First-principles data

According to phonons at Γ and the response to a field (r2SCAN), tetragonal In3AlP4 (I-42m) (temperature: 900, bands: hse06, carriers: electrons, doping: 19) has a static permittivity, as AMSET was given it of 11.7 and a polar phonon's effective energy of 42 meV.